DFT results

Within Stillinger-Weber (force field), CdHgZn2S4 (P3m1) (-1% equibiaxial strain in (10-10)) is found to have a volume of 22 Å³ per atom. SnGe6Pb (Pm) was studied in DFT (PBE), where its volume equals 28 Å³ per atom.